HSE06 hybrid DFT gives Cd₅SSe₂Te₂ (space group Cm, monoclinic) a formation energy per atom of -0.69 eV atom⁻¹.
DFT-LDA gives PdPtGe₂S₈ (space group C2/m, monoclinic) (remark: doubtful: it relaxed to a cell whose proportions differ from the given one's by over 8%) a formation energy per atom of -0.61 eV atom⁻¹.
DFT (PBEsol) gives BaTl₂W₂O₈ (space group R3̄m, rhombohedral) (remark: doubtful: two programs disagree under PBEsol) a formation energy per atom of -2.10 eV atom⁻¹.
DFT (PBEsol) gives Sn2Se3 (space group Pnma) a formation energy per atom of -0.39 eV atom⁻¹.
BLYP gives La₃Pt₄Ge₂ (space group C2/m, monoclinic) (remark: doubtful: it includes the strain energy of another functional's geometry) a formation energy per atom of -1.09 eV atom⁻¹.
mBEEF predicts that In₅Ga₃Te₄Se₄ (space group Cm, monoclinic) (remark: doubtful: it includes the strain energy of another functional's geometry) has a formation energy per atom of -0.41 eV atom⁻¹.
DFT (PBEsol) gives W₂RuNi₂Si₄ (space group P3m1, trigonal) a formation energy per atom of -0.13 eV atom⁻¹.
HSE06 hybrid DFT predicts that Mn3FeB4 (space group Pm) (remark: doubtful) has a formation energy per atom of -0.13 eV atom⁻¹.
r2SCAN-L predicts that Pt2STe3 (space group C2/m) (remark: doubtful: it includes the strain energy of another functional's geometry) has a formation energy per atom of -0.35 eV atom⁻¹.
r2SCAN meta-GGA gives AgIn₂SbTe₂ (space group Cmc2₁, orthorhombic) a formation energy per atom of -0.26 eV atom⁻¹.
DFT-LDA gives Cu₇Al₃ (space group C2/m, monoclinic) (remark: doubtful: it includes the strain energy of another functional's geometry) a formation energy per atom of -0.22 eV atom⁻¹.
r2SCAN+D3(BJ) gives K₃NbSe₂Te₂ (space group Fmm2, orthorhombic) a formation energy per atom of -1.14 eV atom⁻¹.